First-principles data

Formula, Space group, Theory, Volume [Å³/atom]
orthorhombic CaIrAu, "Imma, orthorhombic", PBEsol, 18.8
WNbC2, Pmm2, optB86b-vdW, 11.0